| compound | space group | system | theory | closest separation of the C atom pair [Å] |
|---|---|---|---|---|
| Ta2In2CO7 | P-1 | closely spaced impurity pair | r²SCAN | 1.373 |
| Sc4B7C | Cmmm | close pair | r²SCAN | 2.393 |
| Al2Mo2B7C | Fmm2 | dopants on mutually distant sites | r²SCAN | 3.626 |